DFT results

Crystal & Space group & Case & Method & Result \\
\hline
Ge$_{5}$Te$_{6}$ & R$\bar{3}$m, No. 166 & - & PBEsol with spin–orbit coupling & Drude plasma frequency in the a direction 3.8 eV; c-axis plasma frequency 3.2 eV \\
Ca$_{5}$Ge$_{2}$N$_{6}$ & C2/c, No. 15 & holes & r²SCAN with spin–orbit coupling & thermopower at 900 K for a doping level of 1e+18 cm⁻³ 748 μV K⁻¹; thermopower at 900 K for a doping level of 1e+19 cm⁻³ 549 μV K⁻¹; thermopower at 900 K for a doping level of 1e+20 cm⁻³ 352 μV K⁻¹; thermopower at 900 K for a doping level of 1e+21 cm⁻³ 162 μV K⁻¹ \\
ZnMnIn$_{2}$O$_{6}$ & R3, No. 146 & - & r²SCAN+U and HSE06 & frequency of the strongest IR mode 474 cm^-1; intensity of the strongest IR band 4046 km/mol; summed IR intensity ΣI_IR 8042 km/mol; maximum polar-mode LO frequency ω$_{LO}$ 670 cm^-1 \\
Sr6AlIr2O12 & C2/m & - & r2SCAN meta-GGA & root-mean-square displacement of Sr along one axis at 0 K 0.039 angstrom; root-mean-square displacement of Al along one axis at 0 K 0.044 angstrom; root-mean-square displacement of Ir along one axis at 0 K 0.024 angstrom; root-mean-square displacement of O along one axis at 0 K 0.059 angstrom \\
olivine-type LiInSiO$_{4}$ & - & - & r2SCAN meta-GGA & static relative permittivity 9.2 \\
KSrBe$_{2}$(BO$_{3}$)$_{2}$F & P6$_{3}$/m, No. 176 & - & r2SCAN meta-GGA & r.m.s. amplitude of thermal vibration of K along the c-axis at T = 298 K 0.105 angstrom; square root of the mean-square displacement (MSD) of K along an axis normal to c at 298 K 0.112 angstrom; r.m.s. amplitude of thermal vibration of Sr along the c-axis at T = 298 K 0.084 angstrom; square root of the mean-square displacement (MSD) of Sr along an axis normal to c at 298 K 0.098 angstrom; r.m.s. amplitude of thermal vibration of Be along the c-axis at T = 298 K 0.096 angstrom; square root of the mean-square displacement (MSD) of Be along an axis normal to c at 298 K 0.076 angstrom \\
BaP10 & Cmc21 & - & r²SCAN with spin–orbit coupling & intrinsic carrier concentration at 900 K 5.6e+16 cm^-3 \\
LiSr$_{2}$Fe$_{2}$N$_{3}$ & C2/c, No. 15 & - & r2SCAN meta-GGA & average frequency weighted by the Li partial VDOS 397 cm^-1; average frequency weighted by the Sr partial VDOS 133 cm^-1; average frequency weighted by the Fe partial VDOS 245 cm^-1; average frequency weighted by the N partial VDOS 440 cm^-1 \\